First-principles data

CdZnS2 in P3m1, neutral Cd-on-Zn antisite, 36-atom cell, from the pure elements; optB88-vdW (remark: doubtful: it includes the strain energy of another functional's geometry); formation enthalpy 0.4 eV
2H-ScCuO2, neutral Cu vacancy defect (Vac_Cu), 32-atom cell, from the pure elements; PBE; formation enthalpy 1.2 eV
CoNiSi4 in R-3m, neutral native Ni interstitial (Ni_i), 24-atom cell, from the pure elements; SevenNet-l3i5 (machine-learned potential); formation enthalpy 0.4 eV
Co2Al5 in P63/mmc, neutral native Co interstitial (Co_i), 28-atom cell, Co-rich; AM05 (remark: doubtful: it includes the strain energy of another functional's geometry); formation enthalpy 0.6 eV
InGaMgO4 in R3m, neutral In on the Ga site (In_Ga), 28-atom cell, from the pure elements; SCAN (remark: doubtful: it includes the strain energy of another functional's geometry); formation enthalpy 1.0 eV
BaSe3 in P-421m, neutral native Se interstitial (Se_i), 32-atom cell, Se-rich; optB88-vdW; formation enthalpy 1.5 eV
Ga2AlInO6 in R3, neutral Ga vacancy defect (Vac_Ga) (site 2 of 2), 40-atom cell, from the pure elements; PBE (remark: doubtful: it includes the strain energy of another functional's geometry); formation enthalpy 9.1 eV
Sr2Pd4As2SbP in P4mm, neutral As on the Pd site (As_Pd) (next to 2 As and 2 P), 30-atom cell, from the pure elements; PET-MAD-S 1.6 (machine-learned potential); formation enthalpy 1.9 eV
MoRu2Co in P4/mmm, neutral Mo vacancy defect (Vac_Mo), 32-atom cell, from the pure elements; SCAN (remark: doubtful: it includes the strain energy of another functional's geometry); formation enthalpy 3.5 eV
Ga4Al4P7As in P3m1, neutral Ga-on-Al antisite (site 1 of 4), 48-atom cell, from the pure elements; PBEsol (remark: doubtful); formation enthalpy 0.4 eV
ordered Ge0.125Si0.875 in C2/m, neutral Si vacancy defect (Vac_Si) (site 1 of 7), 32-atom cell, Ge-rich; PBEsol (remark: doubtful: the cell, or its vacuum, may be too small for this result); formation enthalpy 2.9 eV
Mg4HfTiO8 in C2/m, neutral O vacancy defect (Vac_O) (next to 1 Hf and 3 Mg), 28-atom cell, from the pure elements; r2SCAN (remark: doubtful); formation enthalpy 7.0 eV